{"compound": "silver zinc indium sulfide (Ag2ZnIn2S5)", "space_group": "Cm", "method": "DFT (PBEsol)", "volume [Å³/atom]": 22.8}
{"compound": "Tl2InBi3 intermetallic", "space_group": "P4/mmm", "method": "optB88-vdW", "density of states within about 0.2 eV of the Fermi level [states/eV per atom]": 0.512}
{"compound": "cesium gold hafnium selenide (Cs2Au2HfSe4)", "space_group": "C222", "method": "DFT-LDA", "calculated smallest direct gap [eV]": 1.093}
{"compound": "potassium barium antimonide (KBaSb)", "space_group": "P-62m", "method": "DFT (PBEsol)", "hole mass (harmonic mean over directions) [m_e]": 0.222, "shear modulus (Hill average) [GPa]": 13.63, "Young's modulus (Hill average) [GPa]": 34.42, "elastic constant C11 [GPa]": 40.17, "elastic constant C12 [GPa]": 16.15}